HSE06 hybrid DFT predicts that HfVC in Fmmm has a formation energy of -0.10 eV/atom.

DFT (PBEsol) gives SrPdBr6 in R-3m a formation energy of -1.08 eV/atom.

SevenNet-0 (machine-learned potential) gives Ga7AlN5As3 in P3m1 a bulk modulus of 68 GPa.

PET-OMat-S+D3(BJ) (machine-learned potential) predicts that Cu2GeCl6 in R-3 has an elastic constant C44 of 9.81 GPa and a Poisson's ratio (Hill average) of 0.218.

PET-OMat-S (machine-learned potential) predicts that LiIn2PS2 in I-4m2 has a formation energy of -0.70 eV/atom.

DFT (PBEsol) predicts that PbSi5 in C2/m (under biaxial strain of -1.2% in the (001) plane) has a volume of 22.4 Å³/atom.

DFT (PBEsol) predicts that InNbO4 in Pnc2 (under biaxial strain of +1.2% in the (001) plane) has a calculated smallest direct gap of 3.237 eV.

DFT-LDA predicts that Ba2CuS3 in Immm has a density of states within about 0.2 eV of the Fermi level of 0.106 states/eV per atom.

Measurements on MgTe (phase not stated) find a band gap of 3.49 eV. revM06 gives MgTe in Fm-3m a calculated band gap of 2.50 eV.

r²SCAN+rVV10 predicts that Co2HfSi2 in I4/mmm (under biaxial strain of -0.75% in the (100) plane) has a density of states within about 0.2 eV of the Fermi level of 0.426 states/eV per atom, an energy relative to the unstrained cell of 1.836 meV/atom and a mean in-plane stress, positive in tension of -3.013 GPa.

r²SCAN+D3(BJ) gives PtSSe in R-3m (+3.6% shear, axes [1-100] and [0001]) a mean distance to the nearest neighbour of 2.435 Å, a shortest distance from S to its first shell of neighbours of 2.409 Å and a longest distance from S to its first shell of neighbours of 2.412 Å.

r2SCAN meta-GGA predicts that NaLiRaSnSe4 in I-4 has a static dielectric constant of 9.6.